Computed values

AcHO2 (P21/m); HSEsol (remark: doubtful); hole conductivity effective mass (directional harmonic mean) 3.486 m₀